Calculated properties

Calculations on a layer of silicon 40 nm thick, doped with 5×10²⁰ cm⁻³ arsenic on a substrate with 1×10¹⁸ cm⁻³ boron and held at 1250 °C for 0.002 s with the interstitial concentration scaled by a factor of 5 with r2SCAN solubility by mass action in a pair-diffusion simulation yield an active dopant concentration at the surface of 24.0 10¹⁹ cm⁻³.

With r²SCAN, we obtain for LaRhIn2 (Cmcm) a ΔHf of -0.77 eV atom⁻¹.